DFT results

## Na3LaCe2S6 (C2/m)
r2SCAN+rVV10 shifted to the HSE06 gap results
n(589 nm, E ⊥ ab): 2.06
n (E ∥ b, λ = 589 nm): 2.19
refractive index na at 589 nm: 2.19